DFT results

Within rev-vdW-DF2, adsorbed OH on Mo(321) with preadsorbed F at 10.8 atoms/nm² (1.11 nm² surface supercell) is found to have a smallest bond length between O of the adsorbate and Mo of the surface of 2.09 angstrom and an intra-adsorbate O–H bond length of 0.98 angstrom.